Computed values

Task: estimate the PBEsol result for one adsorbed W atom on an Pd(111) substrate.
Answer: shortest interatomic distance to Pd at the equilibrium adsorption site (lowest in energy) 2.26 Å, height h at the preferred adsorption site, above the top atom of the clean surface 1.44 Å, Bader charge q in the most favorable site 0.90 e, adatom local spin magnetic moment, magnitude, by Hirshfeld analysis at the energetically most favourable site 0.00 μB and energy of the hcp hollow relative to the fcc hollow 0.008 eV

Q: What does r²SCAN+rVV10 give for a single Pd adatom on two layers of pseudomorphic Pd on Ru(0001) (remark: the added element's arrangement is assumed)?
A: The shortest distance to an Pd atom at the transition state of the lowest-barrier hop is 2.52 Å, the height above the topmost atom of the clean surface at the saddle point of the lowest-barrier hop is 2.00 Å, the q_Bader at the saddle point of the easiest hop is 0.06 e and the adatom local spin magnetic moment, magnitude, by Hirshfeld analysis at the saddle of the minimum-barrier hop is 0.17 μB.